Calculated properties

r2SCAN-D4//ωB97X-D3(BJ) gives the gas-phase ion-pair formation e⁻ + MoCl(NCMe)2 → Mo(NCMe)2⁺ (rearranged) + Cl⁻ + e⁻ (NCMe: acetonitrile) (remark: not checked against measurements) a reaction threshold energy from thermochemistry at 0 K of 6.65 eV.
r²SCAN predicts that an O atom (bonded to 4 In; 2.86 Å from the defect) at an O vacancy holding one H (charge +1; as H on metal; the missing O was bonded to 3 In and 1 Zn; nearest metals In at 2.3 Å, In at 2.4 Å, In at 2.4 Å, Zn at 2.7 Å and In at 2.9 Å) in a-InZnO (In:Zn = 2:1) (remark: not checked against measurements; a learned potential made the glass; the structure isn't a minimum in HSE06; includes a lasting rearrangement of the glass; without the cell's charged background, about 0.2 eV higher per unit of positive charge; with the core hole its sign may differ) has an initial-state O 1s core-level binding energy shift relative to the O average in the defect-free film of -0.15 eV and an O 1s binding energy shift without final-state effects, relative to the same atom in the absence of the defect of 0.01 eV.
binary-encounter-Bethe (BEB) theory on G0W0 levels//ωB97X-D3(BJ) gives gaseous MnCp (name: (cyclopentadienyl)manganese) (remark: not checked against measurements) a maximum total electron-impact ionization cross section of 15.9 Å² and an electron kinetic energy at the ionisation cross-section peak (E_peak) of 72 eV.
HSE06-D3(BJ)//r2SCAN+rVV10 gives the reaction GeH3CH3(g) → GeH2CH3* + H* (dissociative adsorption) at neighbouring atoms of two dimers in one row (bare Ge and bare Ge) on clean Ge(001)-(2×1) (surface supercell of 2.56 nm²) (remark: not checked against measurements) a binding energy before reaction (negative if bound) of -0.68 eV and a reaction energy from separated reactants to product of -1.59 eV.
rev-vdW-DF2//r2SCAN+rVV10 predicts that initially bare bixbyite Y2O3(111), after adsorbing 4.6 HBr per nm² (1.94 nm² cell) (remark: a rebuilt layer, which a real surface needn't reach) has a shift of the vacuum level from the unmodified surface, relative to the potential deep in the slab of 0.90 eV.
r2SCAN+rVV10 on rev-vdW-DF2 geometries gives an ordered monolayer of the phosphonic acid C2H7O3P (R-PO(OH)2 → RPO3H* + ½ H2, R = ethyl) on adsorbate-free Rh(111) surface (molecular coverage 4.6 nm⁻², 2 per periodic cell) (remark: not checked against measurements) a reaction energy per molecule relative to the uncoated surface and gas-phase molecules (negative = favorable) of -1.89 eV and a WF of the uncoated surface of 5.25 eV.
HSE predicts that the Si–Sr complex (Si_Hf–Sr_Hf) in baddeleyite-type hafnium(IV) oxide (defect charge -1, electron spin 1/2, point symmetry ~C1) (remark: this charge is never the stable one) has a spin population summed over all Hf atoms of -0.02 electrons, a spin population summed over all O atoms of 1.02 electrons, a spin population summed over all Si atoms of 0.00 electrons and a spin population summed over all Sr atoms of 0.01 electrons.
rev-vdW-DF2 gives Ni on one Si site 5.4 Å below the Si-terminated C49-TiSi2(021) surface (b the longest axis and a the shortest) (remark: this method missed its lab check on pure metals; the real surface would probably be partly covered by its own adatoms; not fully relaxed) a Ni-for-Si replacement energy (reference states: ferromagnetic solid for Ni, elemental solid for Si) of 0.55 eV.
rev-vdW-DF2 predicts that adsorbed SiH3SiH2SiH2 on the Ni-terminated δ-phase Ni2Si(100) slab (lattice parameters b < a < c) with a preadsorbed CO coverage of 5.7 nm⁻² (A = 1.05 nm²) (remark: the layer rearranges into a higher form than its reference, and a lower one may exist) has a net charge of the adsorbed species by Bader analysis of 0.44 e, an adsorption-induced work function shift Δφ of -0.25 eV and an upper end of the adsorbate's harmonic vibrational spectrum of 2181 1/cm.
PBEsol on r2SCAN geometries gives Rh diffusing by the vacancy mechanism in vanadium(III) nitride (P-6m2) (substitutional on the N site, paired with a N vacancy, chemical potentials limited by the elemental phases or spontaneous vacancy formation, competing compounds neglected) (remark: the same calculation in r2SCAN missed its lab check; may not be converged with the cell's size; an upper bound; diffusion in real samples may be far faster) a V-rich activation energy for diffusion via equilibrium vacancies of 3.54 eV and a N-rich activation energy for diffusion via equilibrium vacancies of 6.30 eV.
r²SCAN gives Zn diffusing by the vacancy mechanism in Ta2AlC (P63/mmc) (occupying the Al lattice site, associated with a missing Al atom) (remark: this method missed its lab check; diffusion in real samples may be far faster) a diffusion activation energy at the equilibrium vacancy concentration, bulk Al reference of 3.67 eV.
HSE06 ΔSCF on r2SCAN+rVV10 geometries predicts that an O atom (in C2H5OSi; bonded to C and Si) of the adsorbed product of the step O-H* + (O)2Si(OEt)2* → (O)3Si(OEt)* + EtOH (earlier: Si(OEt)4 binds at O-H and loses OEt as EtOH, then the grafted group loses OEt as EtOH to another O-H) on OH-terminated amorphous SiO2 (4.1 OH nm⁻²) (adsorbate coverage of 0.69 per nm²) (remark: its lab check passed, but had no case like this; one small patch, and a learned potential made the glass; the surface is metastable, as it has a lower form; the product may have lower forms) has an O 1s binding energy (referenced to the vacuum level of the adsorbate-free surface, calibrated to one measured line) of 537.81 eV and an O 1s core-level shift with respect to the substrate line of -0.36 eV.